DFT results

Q: What does r²SCAN give for MgZr2 (I4/mmm, No. 139)?
A: The volume is 23.2 A^3/atom.

Q: What does r2SCAN+rVV10 give for LiH4BO4 (I-4, No. 82)?
A: The enthalpy of formation is -1.65 eV/atom.
Experimentally, LiH4BO4 (Pbca) has a formation enthalpy of -1627.5 kJ/mol.

Q: What does HSE give for CsAgCl2 (I-4m2, No. 119)?
A: The calculated bandgap is 4.16 eV.
In the lab, CsAgCl2 (Cmcm) shows an optical gap of 4.38 eV (powder, indirect, microcrystals grown with NaCl additive (Na/Ag = 0.5), Tauc plot).

Q: What does HSE give for Hg2As3Br (C2/c)?
A: The calculated bandgap is 1.46 eV.

Q: What does GGA-PBE give for RbMnBr2Cl2 (R-3, No. 148)?
A: The net magnetization is 0.67 μ_B/atom.

Q: What does r²SCAN give for MgIrSn4 (I4/mcm)?
A: The enthalpy of formation is -0.14 eV/atom.

Task: estimate the evGW0 from r2SCAN result for K2P3 (Fmmm, No. 69).
Answer: smallest direct gap from eigenvalue self-consistent GW0 2.12 eV

Task: estimate the r2SCANh result for Cs2NbSCl5 (I4mm, No. 107).
Answer: calculated smallest direct gap 3.03 eV and density ρ 3.34 g cm⁻³

Task: estimate the r2SCAN+U result for Cs2NbVBr6 (P-3m1, No. 164).
Answer: volume 32.8 A^3/atom

Q: What does r2SCAN+U give for LaAc3Fe4O12 (Pm, No. 6)?
A: The maximum atomic magnetic moment μ_max is 3.92 Bohr magnetons, the magnetisation μ_0M is 0.00 T and the energy change from FM to the most stable non-FM ordering is -261 meV per magnetic atom.

Task: estimate the r²SCAN result for InAlO3 (R3m, No. 160).
Answer: G 96 GPa and elastic modulus (E) 249 GPa

Q: What does r2SCAN+U give for KLaFe2O5 (P4/mmm, No. 123)?
A: The enthalpy of formation is -2.35 eV/atom.

Q: What does r²SCAN give for K7Pb8 (R-3m, No. 166)?
A: The net magnetization is 0.00 μ_B/atom.

Task: estimate the GGA-PBE result for chalcopyrite BeSiAs2.
Answer: calculated smallest direct gap 1.07 eV

Task: estimate the r²SCAN result for Na2NbF6 (P42/mnm, No. 136).
Answer: enthalpy of formation -3.21 eV/atom

Q: What does r²SCAN give for ordered Cd0.5Zn0.5Te (I-42d, No. 122)?
A: The G is 19 GPa and the elastic modulus (E) is 50 GPa.